formula & space group & method & formation energy [eV/atom] \\
\hline
SnMoS3Te & P3m1, no. 156 & r2SCAN+rVV10 & -0.47 \\
CuInGe2O6 & R3, no. 146 & RPA@r2SCAN & -1.48 \\
aluminum vanadate (AlVO4) & Fd-3m, no. 227 & AM05 & -2.46 \\
Ga2TeSe & P-6m2, no. 187 & r2SCAN+D4 & -0.52 \\